DFT results

1. TiNbGa₂ (Amm2): DFT (r2SCAN) avg. Bader vol. (Ti) 11.6 Å³, avg. Bader vol. (Nb) 17.0 Å³, avg. Bader vol. (Ga) 18.4 Å³
2. ordered Hf₀.₅Zr₁.₅GeC (P3m1): DFT (r2SCAN) avg. Bader vol. (Hf) 13.1 Å³, avg. Bader vol. (Zr) 13.5 Å³, avg. Bader vol. (Ge) 24.2 Å³, avg. Bader vol. (C) 14.5 Å³